{"compound": "Cs1 La1 Se2", "space_group": "R-3m", "method": "the RPA on the volume (on PBEsol's orbitals)", "volume by the RPA [Å³ per atom]": 35.39}